Calculated properties

scission of the Hf–O linkage in Hf(OH)3–OZr(OH)3 (cluster representing doped or mixed HfO2) by the HF2⁻ anion in water, 3 further explicit waters, etchant at 1 mol/L, a path on which the metal first binds the new group by LC-ωPBE-D3(BJ)/SMD//B3LYP-D4 (remark: this method missed its lab check; includes the metal's uptake of water; the metal may hold too few waters; forms with a further bridge, which can be much lower, were left out) => free energy of the pre-reaction complex with respect to the isolated reactants at 25 °C -65.3 kJ/mol, ΔG_TS1 referenced to the separate reactants (Hf–F bond making and H transfer, T = 25 °C) -53.1 kJ/mol, Gibbs free energy of the first intermediate (bond intact, new non-water ligand on the metal) relative to the separated reactants at 25 °C -126.2 kJ/mol, ΔG(separated reactants → transition state 2) for forming the Hf–F bond at 25 °C -94.5 kJ/mol, Gibbs free energy of the second intermediate (bond intact, new non-water ligand on the metal) relative to the separated reactants at 25 °C -166.2 kJ/mol, ΔG‡ for Hf-O bond cleavage via TS3 measured from the separated reactants at 25 °C -110.2 kJ/mol
amorphous Ga2O3, O atom (bonded to 3 Ga; 3.89 Å from the defect) at interstitial H (charge -1; as a hydroxyl; nearest metals Ga at 2.3 Å, Ga at 2.3 Å, Ga at 2.4 Å, Ga at 2.5 Å and Ga at 2.9 Å) by r2SCAN meta-GGA (remark: such values missed their lab check; a learned potential made the glass; metals trap two of the electrons; includes a lasting rearrangement of the glass) => NQCC C_Q for ¹⁷O 5.33 MHz, electric field gradient asymmetry parameter 0.26
H-covered GaN(0001)-(2×2) surface with N adatoms, reaction Zn(C2H5)2(g) + H* → ZnC2H5* + C2H6(g) (exchange with a surface group; the molecule's C atom bonds to the surface group's H atom, and the rest of the molecule stays on the surface) at a surface N adatom, 1.05 nm² cell by RPBE//r2SCAN+rVV10 (remark: not checked against measurements) => adsorption energy of the reactant before it reacts (negative values mean binding) 0.54 eV, E_rxn (separated products vs. separated reactants) -0.69 eV, ΔE_rxn from the separated reactants to the adsorbed products, prior to desorption -0.44 eV, energy of desorption of the gaseous product -0.25 eV
surface reaction SiHCl3* → SiHCl2* + Cl* on the (110) face of CsCl-type RuSi with mixed Ru–Si termination and 2.1 preadsorbed C(CH2)3 per nm², 0.97 nm² cell, tmm: trimethylenemethane by harmonic transition-state theory on optB88-vdW//rev-vdW-DF2 (remark: the same calculation in rev-vdW-DF2 missed its lab check on clean surfaces' barriers) => common logarithm of the rate constant of the back reaction in s⁻¹ per site, at 300 °C and unit coverages -4.0, log10 of the reactive sticking probability at 300 °C, assuming no blocking by the layer -5.1
a-InGaO (In:Ga = 3:1), nearest metal to an H on metal at interstitial H (charge -1) by HSE06 ΔSCF on r2SCAN geometries (remark: not checked against measurements; a learned potential made the glass; without the cell's charged background, about 0.2 eV higher per unit of positive charge; some sites include a lasting rearrangement of the glass; most sites probably have a lower form) => Ga 2p binding energy minus its mean value in the defect-free film (averaged over 8 Ga sites) -0.34 eV, Ga 2p CLS (min. of 8 Ga sites, site BE minus average Ga BE in the defect-free film) -0.64 eV, highest gallium 2p binding-energy shift among the 8 sites occupied by gallium, with that element's mean in the defect-free film taken as zero 0.06 eV, ΔE_B(Ga 2p) averaged over the 4 sites with a first coordination shell of 3 O and 1 H, measured from the mean Ga value in the film without defects -0.21 eV, ΔE_B(Ga 2p) averaged over the 4 sites with a first coordination shell of 4 O and 1 H, measured from the mean Ga value in the film without defects -0.47 eV
solid La(C12H19N2)3 (C12H19N2 has SMILES CC(C)N=C(C#CC1CC1)[N-]C(C)C), molecular crystal, space group P-1, 2 formula units per primitive cell, hypothetical packing copied from the Ho analogue, an ordered model of a disordered crystal by rev-vdW-DF2 => ρ 1.245 g/cm^3
interstitial N near the interface of amorphous Al2O3 on amorphous InGa3Zn2O8, 0.7 Å into the amorphous InGa3Zn2O8 from interface 2, bonded to 1 In + 2 O at charge +3, bonded to 1 Ga + 1 O + 2 Zn at charge -1, Fermi level at the VBM of amorphous InGa3Zn2O8, against N2 molecules by r2SCAN meta-GGA (remark: one site in one model; includes a wider rearrangement of the stack; not checked against measurements) => formation energy (q = +2) 0.20 eV, formation energy (q = +1) 1.53 eV
aqueous cleavage of the Ti-N bond of Ti(OOH)(OH)2-NHTi(OH)3 (a cluster model of titanium nitride in peroxide) by acid hydrolysis with H3O⁺, 3 further explicit waters, etchant at 1 mol/L, hydrolysis by ωB97M-V/SMD//B3LYP-D4 (remark: this method missed its lab check; includes the metal's uptake of water; the metal may hold too few waters; forms with a further bridge, which can be much lower, were left out) => free energy of the pre-reaction complex with respect to the isolated reactants at 25 °C -36.6 kJ/mol, Gibbs free energy of activation for Ti–N bond cleavage at 25 °C relative to the separated reactants -13.0 kJ/mol, product-complex free energy at 25 °C, referenced to the free reactants -111.0 kJ/mol